DFT results

C$_{6}$H$_{5}$NO$_{4}$S (space group P2$_{1}$/c) / r2SCAN+rVV10 / hole mass (along a): 1.2 m_e / hole mass (along b): 2.5 m_e
intermetallic Ti$_{3}$Mn$_{2}$Ru (space group P4/mmm) / r²SCAN / volume: 14.0 Å³/atom
intermetallic Rh$_{5}$PdIn$_{6}$ (space group Cmmm) / r²SCAN / nearest neighbours (Rh–In): 2.76 Å / nearest neighbours (Pd–In): 2.79 Å
Ag$_{2}$SeF$_{6}$ (space group P4$_{2}$/mnm) / r²SCAN / mean Bader basin volume (Ag): 20.6 Å³ / mean Bader basin volume (Se): 9.7 Å³ / mean Bader basin volume (F): 15.3 Å³
Rb4IrO4 (space group C2/m), 193Ir Mössbauer spectrum / r²SCAN / isomer shift against Ir metal (Ir): 1.82 mm/s
Ba2RhAu3Sn4 (space group P-4m2) / r²SCAN / absorption of a small sphere in water (400 to 700 nm): 23 μm²/μm³ / absorption of a small sphere in water (700 to 1350 nm): 6.0 μm²/μm³
La2Rh2Ga (space group Immm) / r²SCAN / reflectance (450 nm): 48 % / reflectance (550 nm): 46 % / reflectance (633 nm): 50 % / reflectance (650 nm): 51 %
intermetallic UMnAl$_{2}$ (space group Cmcm) / r²SCAN / interband ε2 (3 eV): 17 / interband ε2 (5 eV): 9.7